ordered Sn0.375Ge0.375Si0.25 (Pmm2, #25), Ga_Sn (next to 4 Si), 1 of 12 replaced by DFT-HSE06 → computed occupied-unoccupied gap 0.000 eV
ordered In0.5Ga0.5As0.375Sb0.625 (Pmm2, #25), Vac_Sb[0] (site 5 of 5), 32 atoms per supercell by DFT-HSE06 → computed occupied-unoccupied gap 0.000 eV
BaCaMnTe3 (Cmcm, #63), Bi_Te (6-fold site), 1 of 18 replaced by DFT-PBEsol (remark: not the ground state) → computed occupied-unoccupied gap 0.000 eV
pyrite-type palladium pernitride, N_i[0], 48 atoms per supercell by rev-vdW-DF2 → computed occupied-unoccupied gap 0.000 eV
Be2F5Rb (C2, #5), Vac_Be[0], 32 atoms per supercell by r²SCAN+rVV10 → computed occupied-unoccupied gap 1.851 eV
In3N2P (P1, #1) by DFT-HSE06 → computed occupied-unoccupied gap 0.043 eV
Cd5Hg3Se2Te6 (Pmm2), Br substituting for Te (site 2 of 4), 1 in 12 by DFT-PBEsol → computed occupied-unoccupied gap 0.000 eV
CsNa2Bi (R-3m) by vdW-DF3-opt2 → computed occupied-unoccupied gap 0.000 eV
PtTeCl2 (P21/m), Sb substituting for Pt, 1 in 8 by DFT-HSE06 → computed occupied-unoccupied gap 0.770 eV, net spin magnetization integrated over the cell 1 μ_B, maximum local spin moment 0.206 μ_B
Ge8Se7Sn (Pm, #6), middle dopant pair by DFT-HSE06 → computed occupied-unoccupied gap 0.000 eV
pyrochlore lutetium titanate, Ga_Ti, 1 of 8 replaced by DD-PBE0 → computed occupied-unoccupied gap 0.000 eV, net spin magnetization integrated over the cell 1 μ_B, maximum local spin moment 0.090 μ_B
GaB2NAs2 (P3m1), neutral B vacancy (next to 1 N), 54-atom cell by DFT-HSE06 → computed occupied-unoccupied gap 0.000 eV
Mo4SSe6Te (Pm), neutral Mo vacancy (site 3 of 4), 24-atom cell by HSE06+D3(BJ) (remark: doubtful: the cell, or its vacuum, may be too small for this result) → computed occupied-unoccupied gap 0.000 eV
In5Ga3P4As4 (Cm), Ru substituting for Ga (site 2 of 3), 1 in 6 by DFT-r2SCAN → computed occupied-unoccupied gap 0.000 eV
CoF6Sn (R-3, #148), Cu_Co, 1 of 4 replaced by DFT-HSE06 → computed occupied-unoccupied gap 2.731 eV, net spin magnetization integrated over the cell 10 μ_B, maximum local spin moment 2.793 μ_B
In3Al3NP5 (P3m1) by optB86b-vdW → computed occupied-unoccupied gap 0.000 eV